Simulation summary

formula	space group	case	theory	remark	transverse orbital magnetoresistance Δρ/ρ (averaged over three axes, with field times mean free path at 100 T nm) [%]	transverse orbital magnetoresistance Δρ/ρ (averaged over three axes, with field times mean free path at 1000 T nm) [%]	longitudinal orbital magnetoresistance Δρ/ρ (averaged over three axes, with field times mean free path at 100 T nm) [%]	longitudinal orbital magnetoresistance Δρ/ρ (averaged over three axes, with field times mean free path at 1000 T nm) [%]
WAs2 (tungsten diarsenide)	C2/m, #12	r2SCAN-relaxed structure, b < c < a	LAK + Boltzmann transport with a constant mean free path	not checked against measurements	1.3	46	0.70	21
HfNi4P2	P42/mnm	r2SCAN structure	r2SCAN + Boltzmann transport with a constant mean free path	not checked against measurements	1.7	42	0.59	12
LuRu2Si2	I4/mmm	r2SCAN structure	r2SCAN with spin–orbit coupling + Boltzmann transport with a constant mean free path	not checked against measurements	0.36	16	0.15	7.5
TiBe12 (titanium beryllide)	I4/mmm, #139	crystal structure from r2SCAN	r2SCAN + Boltzmann transport with a constant mean free path	not checked against measurements	1.4	43	0.99	28
Cs3Cu8Se6	C2/m, #12	r2SCAN-relaxed structure, b < c < a	HSE06 + Boltzmann transport with a constant mean free path	not checked against measurements	2.8	65	2.5	48
Ni2Ga	P63/mmc	r2SCAN structure	HSE06 + Boltzmann transport with a constant mean free path	not checked against measurements; the lattice has imaginary phonons at 295 K in one or more functionals	0.44	16	0.17	4.4
LuCu4Al8	I4/mmm, #139	crystal structure from r2SCAN	HSE06 + Boltzmann transport with a constant mean free path	not checked against measurements	3.5	79	1.7	25
LuPt2Si	Pnma, #62	r2SCAN-relaxed structure, c < b < a	LAK + Boltzmann transport with a constant mean free path	not checked against measurements	1.8	43	1.3	34